When the gas-phase reaction SiF3(NEtMe) → SiF3 + NEtMe is calculated with a collision-limit estimate on CCSD(T)//PBE0-D3(BJ) (remark: not checked against measurements), the log10 of the upper-bound first-order rate constant (s⁻¹) in the high-pressure limit at 200 °C is -29.6, the log10 of the upper-bound first-order rate constant (s⁻¹) in the high-pressure limit at 300 °C is -21.0 and the log10 of the upper-bound first-order rate constant (s⁻¹) in the high-pressure limit at 400 °C is -15.0.

We ran DFT (r2SCAN) on a regular C-C bond near the SiO2/4H-SiC interface (polar faces, model 4) (1.1 Å into the 4H-SiC from interface 1, the Si face, (0001), of 4H-SiC against SiO2, at a site bonded to 1 C + 3 Si) (remark: one site in one model; one charge is only metastable; the same calculation in HSE06 missed its lab check) and found that its position of the 0/-1 charge transition level relative to the valence-band maximum of 4H-SiC is 3.75 eV.

When Si in place of one Mo atom 4.6 Å below the Si-terminated hexagonal MoSi2(10-11) surface is calculated with r²SCAN+rVV10 on rescaled rev-vdW-DF2 geometries (remark: the same calculation in rev-vdW-DF2 missed its lab check on pure metals), the energy to replace one molybdenum atom with silicon using the elemental solids as reservoirs is 4.57 eV.

When a neutral Ne atom interacting with a neutral Pt atom in vacuum (lowest electronic state found, relative to the separate atoms) is calculated with scalar-relativistic Hartree-Fock (remark: not checked against measurements; lacks spin-orbit coupling, which matters here), the interaction potential at an internuclear distance of 0.9 Å is 141.5 eV, the interaction potential at an internuclear distance of 1 Å is 89.22 eV, the interaction potential at an internuclear distance of 1.1 Å is 55.98 eV, the interaction potential at an internuclear distance of 1.2 Å is 34.98 eV, the interaction potential at an internuclear distance of 1.3 Å is 21.90 eV and the interaction potential at an internuclear distance of 1.4 Å is 13.88 eV.

When the etch step (*Si)2(*SiCl)GeCl + HCl(g) → (*Si)(*SiCl)GeCl2 + *SiH (HCl breaking the Ge-Si back bond; Ge in place of the reacting Si atom) on Cl-terminated Si(100)-(2×1), one Cl per dimer atom (1.18 nm² cell) is calculated with r²SCAN+rVV10, the zero-point correction to the activation barrier from the adsorbed state is -0.06 eV, the zero-point contribution to the energy of the transition state above the separated reactants is -0.04 eV, the ZPVE correction to the adsorption energy before reaction is 0.03 eV and the change in zero-point energy from the separated reactants to the product is 0.06 eV.

When CoCl2* → CoCl* + Cl* on Co/Si-terminated CoSi(100) is calculated with RPBE//rev-vdW-DF2 (remark: this method puts whole depositions too far uphill), the ΔrE for separately adsorbed species is 0.29 eV.

When a hydroxyl's O at interstitial H (charge -1; with two electrons trapped on metals) in amorphous In-Ga-Zn-O (In:Ga:Zn = 1:1:4) is calculated with LAK on r²SCAN geometries (remark: such values missed their lab check; a learned potential made the glass; most sites may ionize in a larger cell; some sites aren't minima in HSE06; some sites include a lasting rearrangement of the glass; most sites are probably less stable than at charge +1), the absolute value of C_Q(¹⁷O), averaged over 16 sites is 5.56 MHz, the min abs(C_Q) of ¹⁷O over 16 sites is 3.79 MHz, the highest absolute value of C_Q(¹⁷O) across 16 sites is 6.74 MHz and the 1σ dispersion in the magnitude of C_Q (e²qQ/h) for ¹⁷O over 16 sites is 0.88 MHz.

When the gas-phase dissociative ionization e⁻ + Rh(EtCp)(C2H4) → Rh(EtCp)⁺ + C2H4 + 2 e⁻ is calculated with PBE0-D3(BJ)//ωB97X-D3(BJ) (remark: not checked against measurements), the thermodynamic energy threshold E_thr at 0 K is 8.19 eV.